Computed values

- Cu₂AlInW₄O₁₆ (#5): DFT (PBE) harmonic mean of the directional hole effective masses 2.943 m₀, energy relative to the composition-weighted average of CuInW₂O₈ and CuAlW₂O₈ in their C2/c forms 14.30 meV atom⁻¹
- VW (#65), (010) slab, 8.8 Å thick layer: DFT-LDA (remark: doubtful: it includes the strain energy of another functional's geometry) surface formation energy 3.24 J/m2
- Hf₂ZrTiS₈ (#10), sheet, thickness 1 layer: r²SCAN+rVV10 electron affinity χ 5.62 eV
- CaZnPI (#160), Ca_Zn⁰ defect, 28 atoms/cell: DFT-LDA calculated widest DOS gap near the Fermi level EF 1.405 eV, calculated HOMO-LUMO energy gap ΔEHL 1.405 eV
- Ta₂VC₃ (#71), (001) slab, 14.0 Å thick layer: DFT (PBE) E_vac − EF 3.95 eV
- NbMoB4 (P6/mmm), (11-20) surface, 9.2 Å film: DFT (PBEsol) E_vac − EF 5.12 eV
- V3Mn3Ga2N2 (P-4m2), neutral Mn-on-Ga antisite (next to 4 Mn and 8 V), 40-atom cell: DFT (PBE) mean outward NN displacement Δr around the defect -0.060 Å, largest host-atom relaxation distance 0.118 Å
- ordered AlP₀.₈As₀.₂ (#82), (100) slab, 17.6 Å thick layer: revPBE valence band maximum below the vacuum level 5.06 eV